According to DFT-HSE06, Zn6S2Te3Se (P1, triclinic) (at 1 GPa) has a lattice constant a of 7.082 Å, a lattice constant b of 7.099 Å, a lattice constant c of 7.099 Å, a density of 5.230 g/cm³, a mean distance to the nearest neighbour of 2.430 Å and a shortest distance from S to its first shell of neighbours of 2.330 Å.
According to DFT-HSE06, chalcopyrite silver aluminium selenide (I-42d, tetragonal) (-1.6% uniaxial strain along [110]) has a mean transverse strain of 0.570 %.
According to revPBE0, TeAsI (C2, monoclinic) (remark: doubtful: it includes the strain energy of another functional's geometry) has an energy relative to the P21/m order of 89.45 meV/atom.
According to DFT-r2SCAN, Nb6V7 (R-3m, rhombohedral) has a density of states within about 0.4 eV of the Fermi level of 1.019 states/eV per atom.
At the MACE-MPA-0 (machine-learned potential) level, CaMgTl2Al (I-4m2, tetragonal) shows a formation energy of -0.11 eV/atom.
At the DFT-HSE06 level, Zr5Al2Ge3 (R-3m, rhombohedral) shows a formation energy of -0.53 eV/atom.
At the HSE06+D3 level, C4H12Br4FeP (F-43m, cubic) (+1% biaxial strain in the (001) plane) shows a magnetic moment of 0.23 μB/atom.
At the rev-vdW-DF2 level, FeAl (Pm-3m) (+1.6% biaxial strain in the (111) plane, other dimensions held) shows a magnetic moment of 0.33 μB/atom.